First-principles data

DFT-HSE06 run on LaGeN2F [Cmcm, #63] finished: calculated smallest direct gap = 2.615 eV
DFT-PBEsol run on Li2RbSbBr6 [R-3, #148] finished: calculated smallest direct gap = 2.957 eV
DFT-HSE06 run on ordered Ba0.5Ca0.5N6 [Pm, #6] finished: calculated smallest direct gap = 5.061 eV
WC run on ordered Rb0.5K0.5ZnAs [P-3m1, #164], fixed RbKZn2P2 cell finished: calculated smallest direct gap = 0.494 eV
DFT-HSE06 run on ordered Mg0.25Zn0.75Se0.5Te0.5 [P3m1, #156], at 6 gigapascals finished: calculated smallest direct gap = 1.931 eV
DFT-HSE06 run on ordered Hg0.2Mg0.8Se0.8Te0.2 [Imm2, #44] finished: calculated smallest direct gap = 2.118 eV
DD-RSH-CAM run on MgRb2SiTe4 [I-42m, #121] finished: calculated smallest direct gap = 2.747 eV
DFT-HSE06 run on Al3AsSb2 [P3m1, #156], -1.6% (0001) biaxial strain finished: calculated smallest direct gap = 1.192 eV